DFT results

rev-vdW-DF2 gives the reaction BHOC(CF3)(CHC(CF3)(O))* → hfac* + BH* on Rh(111) (hfac: hexafluoroacetylacetonate) a stretched B-O bond length in the TS geometry (bond breaking) of 1.84 Å, a transition-state imaginary-mode wavenumber with immobile slab atoms, sign dropped of 302 cm-1, a Bader charge on the adsorbate in the transition state (net) of -0.77 e and a zero-point energy contribution to the forward activation barrier of -0.04 eV.